First-principles data

Formula; Space group; Theory; Remark; Formation enthalpy [eV per atom]
BeZn3Se3Te; R3m, #160; PET-MAD-S 1.6 (machine-learned potential); -; -0.75
BaCa; R-3m, #166; MACE-MPA-0 (machine-learned potential); -; 0.05
KScIn2I5Cl; P1; r²SCAN+SOC; doubtful: it includes the strain energy of another functional's geometry; -1.33
SnGe9; I-4m2; vdW-DF-cx; -; 0.02
Ga2In5P7; Imm2; r2SCAN meta-GGA; -; -0.40
Y4Co2Pt2BC; I4/mmm, #139; DFT-LDA; doubtful: it includes the strain energy of another functional's geometry; -0.57
Cu4Zr2Se3S3; Cm, #8; r²SCAN+D3(BJ); -; -0.97
BiTaO4; P2/c, #13; optPBE-vdW; -; -2.44
In2SnI4; C2/m; MACE-MPA-0 (machine-learned potential); -; -0.63
Fe3CoMn2; P4/mmm; MACE-MPA-0 (machine-learned potential); -; 0.05
ZnInGaSnN4; Pm, #6; r2SCAN meta-GGA; -; -0.16
ZrGe; Fm-3m, #225; OFR2; -; -0.83
YNi2P2; P-3m1, #164; r2SCAN meta-GGA; -; -1.04
Y2TiInN; P4/mmm; r2SCAN meta-GGA; -; -1.10
Sr2CdS3; Immm; HSE06 hybrid DFT; -; -1.70
HfTiCoNi; Amm2; r2SCAN meta-GGA; -; -0.33